{"compound": "cubic double perovskite Sr2AlNbO6", "method": "PBEsol", "formation enthalpy [eV per atom]": -3.10}